First-principles data

Calculations on a Ga atom (bonded to 5 O; to 4 O without the defect; 3.32 Å from the defect) at an O vacancy (charge 0; the missing O was bonded to 3 Ga; nearest metals Ga at 1.5 Å, Ga at 1.6 Å, Ga at 2.5 Å, Ga at 3.3 Å and Ga at 3.3 Å) in Ga2O3 in the amorphous phase with r2SCAN (remark: such values missed their lab check; a learned potential made the glass) yield a ⁷¹Ga quadrupolar coupling constant C_Q of -15.4 MHz and an EFG asymmetry parameter η of 0.70. With HSE06 ΔSCF on r²SCAN geometries, we obtain for the O_N–Mg_Ga pair in gallium mononitride (GaN) (charge 0, atom: Mg with 3 N at 2.01 to 2.03 Å and 1 O at 2.05 Å, part of the defect) (remark: such values missed their lab check, which had only other elements; the frozen core may make Mg's shifts 10 to 20% too large) a Mg 2p BE shift referenced to the magnesium-on-gallium defect with charge -1 of 0.98 eV. Calculations on an isolated slab with 6 metal-atom layers built from bulk non-polar Pbcn ZrO2 in the (100) orientation (indexed with a = 5.0 Å, b = 5.6 Å, c = 5.2 Å, clean slab biaxially strained by -1.5%) with HSE06 on r²SCAN+rVV10 geometries (remark: not checked against measurements) yield a parent-crystal energy at the film's strain, referenced to the bulk monoclinic P21/c phase at zero strain of 134.8 meV per cation. With B2GP-PLYP-D3(BJ)//ωB97X-D3(BJ), we obtain for the gas-phase dissociative ionization e⁻ + Ga(vinyl)2 → Ga(vinyl)⁺ + C2H3 + 2 e⁻ (remark: not checked against measurements) a thermochemical threshold at 0 K of 9.65 eV. Calculations on the reaction Si-Si + NH3 → Si-NH2 + H-Si of one molecule with one Si-Si bond in Si40C44H60 model of a-SiC:H at 42 at% H (one typical scissile bond of 2.33 Å, first coordination shell of the attacked Si: 1 H, 1 C, 2 Si, of the leaving Si: 3 C, 1 Si at 99°, 103° and 114° from the bond) with transition-state theory on r²SCAN+rVV10 (remark: not checked against measurements; the glass is a bond-switching model; other bonds change too; no tunnelling or back reaction) yield a common logarithm of the preexponential factor A in s⁻¹ (T = 25 °C, zero-point contribution included) of 13.5, a log₁₀ of the elementary-step rate constant in s⁻¹ once the molecule has reached the bond, at 400 °C of -0.5, a common logarithm of the rate per bond in s⁻¹ at sorption equilibrium with 1 bar of gas at 400 °C of -15.4, a common logarithm of the preexponential factor A in s⁻¹ (T = 400 °C, zero-point contribution included) of 12.2, a log₁₀ of the elementary-step rate constant in s⁻¹ once the molecule has reached the bond, at 900 °C of 4.5 and a common logarithm of the rate per bond in s⁻¹ at sorption equilibrium with 1 bar of gas at 900 °C of -6.5. With scalar-relativistic MP2, we obtain for an isolated system of one neutral scandium atom and one neutral bromine atom (lowest-energy electronic solution found, classical scattering integral over the repulsive part of the pair potential, energy as ECM) (remark: not checked against measurements; less sure, as one determinant describes the pair poorly) a momentum-transfer cross section at 100 eV of 4.14 Å², a momentum-transfer cross section at 300 eV of 2.45 Å², a momentum-transfer cross section at 1000 eV of 1.20 Å² and a momentum-transfer cross section at 3000 eV of 0.587 Å². Calculations on [SiF5(H2O)]⁻(aq) (singlet with an octahedral ligand arrangement) with B3LYP-D4/C-PCM with 12 explicit outer waters yield an av. Si–F bond distance of 1.700 Å, an average Si–OH₂ bond length of 1.828 Å, a total number of HBs donated to the outer solvating waters of 2 and a count of accepted hydrogen bonds from outer-sphere water of 5. Calculations on the H_i–Si_Al pair in corundum (aluminum(III) oxide) (charge 0, C1 symmetry, atom: the defect's H, with 1 Si as neighbours) with r2SCAN (remark: the structure may be metastable in r2SCAN) yield a highest single-atom vibrational wavenumber with all other atoms frozen of 2727 cm-1, a ν̃_E (intermediate-stiffness axis, all other atoms fixed) of 1124 cm-1 and a single-atom vibrational frequency in the softest direction with all other atoms frozen of 1093 cm-1. With r²SCAN-D4//ωB97X-D3(BJ), we obtain for the gas-phase dissociative electron attachment e⁻ + MoCl4(NEtMe) → MoCl3(NEtMe) + Cl⁻ (remark: not checked against measurements) a thermochemical threshold at 0 K of -1.01 eV. With HSE06-D3(BJ)//r²SCAN+rVV10, we obtain for the reaction O-H* + SiMe3(OEt) → O-SiMe2(OEt)* + CH4 (first ligand exchange) on amorphous SiO2 with 4.1 OH per nm² (1.45 nm² cell) (remark: r2SCAN+rVV10 missed its lab check on barriers; a higher saddle may lie on the way; one patch of a glass that a learned potential made; the saddle covers only part of the step) an activation barrier relative to the adsorbed state of 1.81 eV, a transition-state energy relative to the separated reactants of 0.66 eV, a reverse activation energy from the adsorbed products of 2.48 eV and an overall energy barrier including desorption (largest rise from any state to a later one) of 1.81 eV. Calculations on thermal ALD growth of IrSi on the Si-terminated IrSi(011) surface (indexed with b < a < c) from sequential pulses of Ir(acac)(CO)2 and then SiH4 (doses: 10 Pa for 2 s then 100 Pa for 10 s, with 5 s purges, acac: acetylacetonate) with a mean-field microkinetic model on r²SCAN+rVV10//rev-vdW-DF2 (worse than guessing on published processes) (remark: this model missed its lab check; growth from the precursor alone may be false; the precursor already loosens a ligand as it lands; the model has no sink for the precursor's carbon, so any that stays limits growth; saturation is unsure, as dense layers rebuild the surface; no growth of IrSi, with solid C favoured; that may be false, as this functional puts deposition too far uphill) yield a net growth per cycle (GPC) of Ir at 100 °C of 0.00 atoms/nm² and a net growth per cycle (GPC) of Si at 100 °C of 0.00 atoms/nm². With ωB97M-V//ωB97X-D3(BJ), we obtain for the gas-phase dissociation Hf(OiPr)4⁻ → Hf(OiPr)3 + OiPr⁻ (remark: not checked against measurements; the ion is at best metastable) a 0 K dissociation energy of 2.83 eV. With r²SCAN with semicore states, we obtain for a Zn atom (bonded to 5 O at 1.90 to 2.47 Å) in amorphous In-Ga-Zn oxide (In:Ga:Zn = 2:2:1) (defect-free, quenched sample 6) (remark: such values missed their lab check; a learned potential made the glass; the sign means little, as η is near 1) a ⁶⁷Zn NMR quadrupolar coupling parameter C_Q of 31.6 MHz. With ωB97M-V//ωB97X-D3(BJ), we obtain for the reaction HfH2F2(g) → HfHF2(g) + H(g) (remark: not checked against measurements) a bond dissociation energy at 0 K of 3.46 eV. With r²SCAN+rVV10, we obtain for initially bare HfO2(-111) (monoclinic phase), 3.1 O/nm² exchanged, 2 F in for every O out (in-plane supercell area: 1.31 nm2) (remark: from a provisional projection) a pre-modification mean ICOHP of the back bonds to O that survive, at surface Hf that becomes bonded to 1 added F of -4.26 eV and a mean ICOHP per intact Hf–O back bond in the modified surface, surface Hf carrying 1 added F of -4.39 eV. With r²SCAN+rVV10, we obtain for wurtzite ZnO with Ca on 25% of the cation sites ((0001) film at -1% biaxial strain, one quasi-random Zn36Ca12O48 cell) a cell volume normalised by the number of cation sites of 25.45 Å^3, a c/a lattice parameter ratio of 1.582, a ū (cell-averaged internal parameter) of 0.3867 and a mean biaxial stress (tension positive) of -1.3 GPa. Calculations on V_In in bixbyite diindium trioxide (In sublattice position coordinated by 6 O atoms, mean separation 2.19 Å, total spin magnetization 1 μB (charge state 0), 0 μB (charge state -1)) with r2SCAN (remark: one charge is never the lowest (negative U); this method missed its lab check) yield an acceptor ionization energy (0/-1) of 1.31 eV and an E_CBM - E(0/-1) of 0.35 eV. Calculations on HF adsorbed on bare TiSi2(001), Strukturbericht type C54 (molecularly adsorbed at 0.64 per nm²) with RPBE (remark: the thin slab distorts; the surface is metastable, as it has a lower form) yield a min. d(F–Ti), adsorbate F to surface Ti of 2.32 Å. Calculations on the reaction CH3O* → HCHO* + H* on Ir(211) with optB88-vdW//rev-vdW-DF2 (remark: not checked against measurements) yield a surface reaction energy ΔE, each adsorbate in its own cell of -0.39 eV. With r²SCAN ΔSCF, we obtain for an O atom (bonded to 2 Hf at 2.09 to 2.72 Å and 3 Mo at 2.12 to 2.16 Å; 1.4 Å outside the electrode's outer plane) in a stack of monoclinic HfO2(010) between Mo(110) electrodes (remark: atoms' shifts narrowly missed their lab check; one small model of the interface; the oxide's binding energies are probably too high) an O 1s XPS peak position in binding energy (EF = 0, calibrated to one measured peak) of 531.14 eV. With ωB97M-V//ωB97X-D3(BJ), we obtain for gaseous BeCl2 (name: beryllium dichloride) a contribution of beryllium 2s atomic orbitals to the molecular orbital holding the excess electron in the relaxed anion of 52 %, a contribution of chlorine 3p atomic orbitals to the molecular orbital holding the excess electron in the relaxed anion of 11 %, an excess-electron orbital weight outside the occupied free-atom shells (relaxed anion) of 34 % and a r_rms of the extra electron's orbital in the relaxed anion of 2.3 Å. Calculations on CH2OH(ad) → HCHO(ad) + H(ad) on β-Mo2N(001) (Mo/N-terminated) with harmonic transition-state theory on RPBE//rev-vdW-DF2 yield a base-10 logarithm of the per-site reverse rate constant in s⁻¹ at 300 °C and unit coverages of 1.1. With HSE06-D3(BJ)//r²SCAN+rVV10 with a CCSD(T) cluster correction, we obtain for the etch step (*N)2(*NH)SiF + HF(g) → (*N)2SiF2···*NH2 (HF adding across the Si-N back bond (to *NH)) on β-Si3N4(0001) with 6.0 F and 6.0 NH per nm² (1.50 nm² cell) (remark: not checked against measurements) an adsorption energy of the pre-reaction complex (negative if exothermic) of -0.18 eV and a reaction energy ΔEr (product relative to isolated reactants) of 0.34 eV. Calculations on the reaction PF* → F* + P* on Al/Ni-terminated NiAl(110) with harmonic transition-state theory on RPBE//rev-vdW-DF2 (remark: the saddle is mainly another motion than the bond's breaking) yield a log10 of the forward rate constant in s⁻¹ at 200 °C of 7.9, a log10 of the forward rate constant in s⁻¹ at 300 °C of 8.8, a log10 of the forward rate constant in s⁻¹ at 400 °C of 9.4 and a base-10 logarithm of the per-site reverse rate constant in s⁻¹ at 300 °C and unit coverages of 2.4.